DFT results

Q: What does scalar-relativistic LDA give for a single gas-phase pair of neutral Na and Os atoms (lowest-energy spin-unrestricted solution found) (remark: unlike r2SCAN's)?
A: The net number of unpaired spins (0.6 Å apart) is 1.

Task: estimate the scalar-relativistic ωB97M-V result for a single gas-phase pair of neutral C and V atoms (lowest-energy spin-unrestricted solution found) (remark: unlike r2SCAN's).
Answer: net number of unpaired spins (0.9 Å apart) 1

Task: estimate the scalar-relativistic r²SCAN result for an isolated pair of neutral Zr and Bi atoms (lowest electronic state found, spin-unrestricted).
Answer: net number of unpaired spins (0.35 Å apart) 1, net number of unpaired spins (0.4 Å apart) 3, net number of unpaired spins (0.45 Å apart) 5, net number of unpaired spins (0.5 Å apart) 3, net number of unpaired spins (0.6 Å apart) 1 and net number of unpaired spins (0.7 Å apart) 1

Task: estimate the scalar-relativistic ωB97M-V result for a single gas-phase pair of neutral Al and Sc atoms (lowest-energy spin-unrestricted solution found) (remark: unlike r2SCAN's).
Answer: net number of unpaired spins (1.1 Å apart) 0.00, net number of unpaired spins (1.8 Å apart) 0.00 and net number of unpaired spins (2 Å apart) 4

Task: estimate the scalar-relativistic r²SCAN result for a single gas-phase pair of neutral Ga and Re atoms (lowest-energy spin-unrestricted solution found).
Answer: net number of unpaired spins (1.4 Å apart) 4, net number of unpaired spins (1.5 Å apart) 4, net number of unpaired spins (1.6 Å apart) 4, net number of unpaired spins (1.8 Å apart) 4 and net number of unpaired spins (2 Å apart) 4

Q: What does scalar-relativistic MP2 give for a single gas-phase pair of neutral Ar and Te atoms (lowest-energy spin-unrestricted solution found) (remark: unlike r2SCAN's)?
A: The net number of unpaired spins (0.9 Å apart) is 0.00.

Q: What does scalar-relativistic LDA give for a single gas-phase pair of neutral Co and In atoms (lowest-energy spin-unrestricted solution found) (remark: unlike r2SCAN's)?
A: The net number of unpaired spins (0.3 Å apart) is 2 and the net number of unpaired spins (1.5 Å apart) is 0.00.

Q: What does scalar-relativistic r²SCAN give for a single gas-phase pair of neutral Al and Kr atoms (lowest-energy spin-unrestricted solution found)?
A: The net number of unpaired spins (0.2 Å apart) is 1, the net number of unpaired spins (0.25 Å apart) is 1, the net number of unpaired spins (0.3 Å apart) is 5, the net number of unpaired spins (0.35 Å apart) is 3, the net number of unpaired spins (0.4 Å apart) is 3 and the net number of unpaired spins (0.45 Å apart) is 3.